First-principles data

compound & method & remark & result \\
\hline
single Bi atom adsorbed at an A-type, square-microfaceted step of Al(111) & transition-state theory on r2SCAN+rVV10 & this method missed its lab check on barriers & hop frequency per pathway for crossing the descending step at 25 °C 32000 s⁻¹; hop frequency per pathway for crossing the descending step at 100 °C 1.1e+06 s⁻¹; hop frequency per pathway for crossing the descending step at 250 °C 6.3e+07 s⁻¹; hop frequency per pathway for crossing the descending step at 400 °C 5.9e+08 s⁻¹ \\
single Sn atom adsorbed at an A-type, square-microfaceted step of Zn(0001) & transition-state theory on RPBE with r2SCAN+rVV10's prefactor & the same calculation in r2SCAN+rVV10 missed its lab check on barriers & hop frequency per pathway for crossing the descending step at 25 °C 7.6e+10 s⁻¹ \\
single Al atom adsorbed at an A-type, square-microfaceted step of Pd(111) & transition-state theory on PBEsol & the same calculation in r2SCAN+rVV10 missed its lab check on barriers; the adatom is metastable, as it's lower once it enters or rearranges the surface & hop frequency per pathway for crossing the descending step at 25 °C 140 s⁻¹; hop frequency per pathway for crossing the descending step at 100 °C 18000 s⁻¹; hop frequency per pathway for crossing the descending step at 250 °C 4.8e+06 s⁻¹; hop frequency per pathway for crossing the descending step at 400 °C 1e+08 s⁻¹ \\
single Bi adatom at a densely packed step edge of Ni(100) & transition-state theory on RPBE & the same calculation in r2SCAN+rVV10 missed its lab check on barriers & hop frequency per pathway for crossing the descending step at 25 °C 0.00028 s⁻¹; hop frequency per pathway for crossing the descending step at 100 °C 0.41 s⁻¹; hop frequency per pathway for crossing the descending step at 250 °C 1700 s⁻¹; hop frequency per pathway for crossing the descending step at 400 °C 170000 s⁻¹ \\
single Pt atom adsorbed at an A-type, square-microfaceted step of Hf(0001) & transition-state theory on r2SCAN+rVV10 with PBEsol's prefactor & this method missed its lab check on barriers; the program warned about an electronic state; the slab's magnetism may be an artefact & hop frequency per pathway for crossing the descending step at 25 °C 1.8e-11 s⁻¹; hop frequency per pathway for crossing the descending step at 100 °C 7.7e-07 s⁻¹; hop frequency per pathway for crossing the descending step at 250 °C 0.15 s⁻¹; hop frequency per pathway for crossing the descending step at 400 °C 130 s⁻¹ \\
a single Pd adatom at a B step (with a triangular microfacet) of Rh(111) & transition-state theory on PBEsol & the same calculation in r2SCAN+rVV10 missed its lab check on barriers & hop frequency per pathway for crossing the descending step at 25 °C 58 s⁻¹; hop frequency per pathway for crossing the descending step at 100 °C 7200 s⁻¹; hop frequency per pathway for crossing the descending step at 250 °C 1.7e+06 s⁻¹; hop frequency per pathway for crossing the descending step at 400 °C 3.7e+07 s⁻¹ \\
single In adatom at a densely packed step edge of Ir(100) & transition-state theory on RPBE with r2SCAN+rVV10's prefactor & the same calculation in r2SCAN+rVV10 missed its lab check on barriers & hop frequency per pathway for crossing the descending step at 25 °C 140 s⁻¹; hop frequency per pathway for crossing the descending step at 100 °C 18000 s⁻¹; hop frequency per pathway for crossing the descending step at 250 °C 4.5e+06 s⁻¹; hop frequency per pathway for crossing the descending step at 400 °C 9.6e+07 s⁻¹ \\
a single Ru adatom at an A step (with a square microfacet) of Os(0001) & transition-state theory on r2SCAN+rVV10 & this method missed its lab check on barriers & hop frequency per pathway for crossing the descending step at 25 °C 0.022 s⁻¹; hop frequency per pathway for crossing the descending step at 100 °C 17 s⁻¹; hop frequency per pathway for crossing the descending step at 250 °C 32000 s⁻¹; hop frequency per pathway for crossing the descending step at 400 °C 2.1e+06 s⁻¹ \\
single Sn adatom at a densely packed step edge of Cu(100) & transition-state theory on RPBE with r2SCAN+rVV10's prefactor & the same calculation in r2SCAN+rVV10 missed its lab check on barriers & hop frequency per pathway for crossing the descending step at 25 °C 0.22 s⁻¹; hop frequency per pathway for crossing the descending step at 100 °C 91 s⁻¹; hop frequency per pathway for crossing the descending step at 250 °C 88000 s⁻¹; hop frequency per pathway for crossing the descending step at 400 °C 3.9e+06 s⁻¹ \\
a single Ti adatom at a close-packed step of Nb(110) & transition-state theory on r2SCAN+rVV10 with PBEsol's prefactor & this method missed its lab check on barriers; functionals disagree on its spin; the slab's magnetism may be an artefact & hop frequency per pathway for crossing the descending step at 25 °C 1.1e-07 s⁻¹; hop frequency per pathway for crossing the descending step at 100 °C 0.00093 s⁻¹; hop frequency per pathway for crossing the descending step at 250 °C 28 s⁻¹; hop frequency per pathway for crossing the descending step at 400 °C 8700 s⁻¹ \\
a single Ni adatom at an A step (with a square microfacet) of Au(111) & transition-state theory on RPBE with r2SCAN+rVV10's prefactor & the same calculation in r2SCAN+rVV10 missed its lab check on barriers & hop frequency per pathway for crossing the descending step at 25 °C 100000 s⁻¹; hop frequency per pathway for crossing the descending step at 100 °C 3.4e+06 s⁻¹; hop frequency per pathway for crossing the descending step at 250 °C 1.8e+08 s⁻¹; hop frequency per pathway for crossing the descending step at 400 °C 1.6e+09 s⁻¹ \\
one adsorbed palladium atom at a step with a triangular microfacet (B type) on the (0001) surface of titanium & transition-state theory on RPBE with PBEsol's prefactor & the same calculation in r2SCAN+rVV10 missed its lab check on barriers & hop frequency per pathway for crossing the descending step at 25 °C 1.2e-07 s⁻¹; hop frequency per pathway for crossing the descending step at 100 °C 0.00085 s⁻¹; hop frequency per pathway for crossing the descending step at 250 °C 21 s⁻¹; hop frequency per pathway for crossing the descending step at 400 °C 5600 s⁻¹ \\